{"compound": "wurtzite ZnO", "space_group": "P63mc", "system": "Pt on Zn's site, charge -1, 1 unpaired electron, Pt relaxed off the site, no free-carrier scattering, 1e20 defects/cm³", "method": "r2SCAN + T-matrix and Boltzmann transport", "remark": "this method missed its lab check on dopants that give free carriers; leaves out scattering by the defect's spin or reorientation", "average phonon-defect scattering rate at 1.5 THz due to the mass difference only [ns⁻¹]": 9.8, "average phonon-defect scattering rate at 2 THz due to the mass difference only [ns⁻¹]": 82, "average phonon-defect scattering rate at 3 THz due to the mass difference only [ns⁻¹]": 29, "average phonon-defect scattering rate at 4 THz due to the mass difference only [ns⁻¹]": 26}
{"compound": "α-gallium oxide", "system": "B_Ga defect, 1×10²⁰ cm⁻³ defects in the +4 charge state, B displaced from the lattice site on relaxation, without phonon–carrier scattering", "method": "HSE06 (partly with r2SCAN force constants) + T-matrix and Boltzmann transport", "remark": "the same calculation in r2SCAN missed its lab check on dopants that give free carriers; rough, as an atom is too loosely held to be harmonic", "average phonon-defect scattering rate at 1.5 THz due to the mass difference only [ns⁻¹]": 0.16, "average phonon-defect scattering rate at 2 THz due to the mass difference only [ns⁻¹]": 0.51, "average phonon-defect scattering rate at 3 THz due to the mass difference only [ns⁻¹]": 2.7, "average phonon-defect scattering rate at 4 THz due to the mass difference only [ns⁻¹]": 12, "average phonon-defect scattering rate at 6 THz due to the mass difference only [ns⁻¹]": 49, "average phonon-defect scattering rate at 8 THz due to the mass difference only [ns⁻¹]": 57}
{"compound": "ZnInGaO4 (indium gallium zinc oxide)", "space_group": "R3m", "system": "Be_Zn defect, ordered structure, neutral charge state, defect concentration 1×10²⁰ cm⁻³", "method": "r2SCAN + T-matrix and Boltzmann transport", "remark": "this method missed its lab check; the real, disordered material conducts heat much less well", "average phonon-defect scattering rate at 1.5 THz due to the mass difference only [ns⁻¹]": 0.34, "average phonon-defect scattering rate at 3 THz due to the mass difference only [ns⁻¹]": 10}
{"compound": "wurtzite GaN", "space_group": "P63mc", "system": "Pb on Ga's site, charge -1, no free-carrier scattering, 1e20 defects/cm³", "method": "PBEsol (partly with r2SCAN force constants) + T-matrix and Boltzmann transport", "remark": "the same calculation in r2SCAN missed its lab check on dopants that give free carriers", "average phonon-defect scattering rate at 1 THz due to the mass difference only [ns⁻¹]": 0.22, "average phonon-defect scattering rate at 1.5 THz due to the mass difference only [ns⁻¹]": 1.5, "average phonon-defect scattering rate at 2 THz due to the mass difference only [ns⁻¹]": 7.4, "average phonon-defect scattering rate at 3 THz due to the mass difference only [ns⁻¹]": 150, "average phonon-defect scattering rate at 4 THz due to the mass difference only [ns⁻¹]": 56, "average phonon-defect scattering rate at 6 THz due to the mass difference only [ns⁻¹]": 33}
{"compound": "wurtzite aluminum nitride", "space_group": "P6_3mc", "system": "Cr_Al defect, q = -1, S = 4/2, without phonon–carrier scattering, n_def = 1×10²⁰ cm⁻³", "method": "PBEsol (partly with r2SCAN force constants) + T-matrix and Boltzmann transport", "remark": "the same calculation in r2SCAN missed its lab check on dopants that give free carriers; leaves out scattering by the defect's spin or reorientation; sensitive to a small gap between the defect's levels", "average phonon-defect scattering rate at 2 THz due to the mass difference only [ns⁻¹]": 0.13, "average phonon-defect scattering rate at 3 THz due to the mass difference only [ns⁻¹]": 0.77, "average phonon-defect scattering rate at 4 THz due to the mass difference only [ns⁻¹]": 3.3, "average phonon-defect scattering rate at 6 THz due to the mass difference only [ns⁻¹]": 48, "average phonon-defect scattering rate at 8 THz due to the mass difference only [ns⁻¹]": 42, "average phonon-defect scattering rate at 12 THz due to the mass difference only [ns⁻¹]": 33}
{"compound": "zinc-blende silicon carbide", "system": "F_C defect, defect charge +2, spin moment 1 μB, 1×10²⁰ defects per cm³, phonon-electron scattering not included", "method": "HSE06 (partly with r2SCAN force constants) + T-matrix and Boltzmann transport", "remark": "the same calculation in r2SCAN missed its lab check on dopants that give free carriers; leaves out scattering by the defect's spin or reorientation; from a small supercell, whose images affect the defect strongly; rough, as an atom is too loosely held to be harmonic", "average phonon-defect scattering rate at 2 THz due to the mass difference only [ns⁻¹]": 0.0041, "average phonon-defect scattering rate at 3 THz due to the mass difference only [ns⁻¹]": 0.022, "average phonon-defect scattering rate at 4 THz due to the mass difference only [ns⁻¹]": 0.075, "average phonon-defect scattering rate at 6 THz due to the mass difference only [ns⁻¹]": 0.48, "average phonon-defect scattering rate at 8 THz due to the mass difference only [ns⁻¹]": 2.4, "average phonon-defect scattering rate at 12 THz due to the mass difference only [ns⁻¹]": 2.7}
{"compound": "wurtzite beryllium oxide", "system": "As_O defect, charge-neutral paramagnetic centers with 1 unpaired electron, N_def = 1×10^20 cm^-3", "method": "PBEsol (partly with r2SCAN force constants) + T-matrix and Boltzmann transport", "remark": "the same calculation in r2SCAN missed its lab check; leaves out scattering by the defect's spin or reorientation; from a small supercell, whose images affect the defect strongly; rough, as an atom is too loosely held to be harmonic", "average phonon-defect scattering rate at 3 THz due to the mass difference only [ns⁻¹]": 3.6, "average phonon-defect scattering rate at 4 THz due to the mass difference only [ns⁻¹]": 19, "average phonon-defect scattering rate at 6 THz due to the mass difference only [ns⁻¹]": 300, "average phonon-defect scattering rate at 8 THz due to the mass difference only [ns⁻¹]": 130, "average phonon-defect scattering rate at 12 THz due to the mass difference only [ns⁻¹]": 56, "average phonon-defect scattering rate at 16 THz due to the mass difference only [ns⁻¹]": 77}
{"compound": "β-silicon nitride", "space_group": "P6_3/m", "system": "Se_N defect, N site at Wyckoff 2c (3-fold axis), q = -1, without phonon–carrier scattering, defect density 1e20 cm⁻³", "method": "r2SCAN + T-matrix and Boltzmann transport", "remark": "this method missed its lab check on dopants that give free carriers; this method makes the pure crystal's conductivity far too high", "average phonon-defect scattering rate at 2 THz due to the mass difference only [ns⁻¹]": 0.84, "average phonon-defect scattering rate at 3 THz due to the mass difference only [ns⁻¹]": 7.3, "average phonon-defect scattering rate at 4 THz due to the mass difference only [ns⁻¹]": 29, "average phonon-defect scattering rate at 6 THz due to the mass difference only [ns⁻¹]": 130, "average phonon-defect scattering rate at 8 THz due to the mass difference only [ns⁻¹]": 74, "average phonon-defect scattering rate at 12 THz due to the mass difference only [ns⁻¹]": 48}
{"compound": "silicon-I", "system": "Ni_Si defect, defect charge -1, spin moment 1 μB, 1×10²⁰ defects per cm³, phonon-electron scattering not included", "method": "r2SCAN + T-matrix and Boltzmann transport", "remark": "this method missed its lab check on dopants that give free carriers; leaves out scattering by the defect's spin or reorientation; rough, as its electronic state depends on the k-points; sensitive to a small gap between the defect's levels", "average phonon-defect scattering rate at 1 THz due to the mass difference only [ns⁻¹]": 0.033, "average phonon-defect scattering rate at 1.5 THz due to the mass difference only [ns⁻¹]": 0.19, "average phonon-defect scattering rate at 2 THz due to the mass difference only [ns⁻¹]": 0.76, "average phonon-defect scattering rate at 3 THz due to the mass difference only [ns⁻¹]": 11, "average phonon-defect scattering rate at 4 THz due to the mass difference only [ns⁻¹]": 50, "average phonon-defect scattering rate at 6 THz due to the mass difference only [ns⁻¹]": 27}
{"compound": "ZnTe", "space_group": "F-43m", "system": "Si on Te's site, charge -2, no free-carrier scattering, 1e20 defects/cm³", "method": "r2SCAN + T-matrix and Boltzmann transport", "remark": "this method missed its lab check on dopants that give free carriers; the change in the bonds probably reaches beyond the atoms calculated", "average phonon-defect scattering rate at 0.5 THz due to the mass difference only [ns⁻¹]": 0.050, "average phonon-defect scattering rate at 1 THz due to the mass difference only [ns⁻¹]": 0.92, "average phonon-defect scattering rate at 1.5 THz due to the mass difference only [ns⁻¹]": 7.1, "average phonon-defect scattering rate at 2 THz due to the mass difference only [ns⁻¹]": 26}
{"compound": "monoclinic zirconia", "space_group": "P2_1/c", "system": "Al_Zr defect, q = -1, defect density 1×10²⁰ cm⁻³, without phonon-carrier scattering", "method": "HSE06 (partly with r2SCAN force constants) + T-matrix and Boltzmann transport", "remark": "the same calculation in r2SCAN missed its lab check on dopants that give free carriers; the host's anharmonic force constants fit less well than usual", "average phonon-defect scattering rate at 8 THz due to the mass difference only [ns⁻¹]": 47}
{"compound": "zinc-blende GaSb", "space_group": "F-43m", "system": "S on Sb's site, charge +1, no free-carrier scattering, 1e20 defects/cm³", "method": "r2SCAN + T-matrix and Boltzmann transport", "remark": "this method missed its lab check on dopants that give free carriers", "average phonon-defect scattering rate at 0.5 THz due to the mass difference only [ns⁻¹]": 0.029, "average phonon-defect scattering rate at 1 THz due to the mass difference only [ns⁻¹]": 0.52, "average phonon-defect scattering rate at 1.5 THz due to the mass difference only [ns⁻¹]": 5.0, "average phonon-defect scattering rate at 2 THz due to the mass difference only [ns⁻¹]": 24, "average phonon-defect scattering rate at 3 THz due to the mass difference only [ns⁻¹]": 12}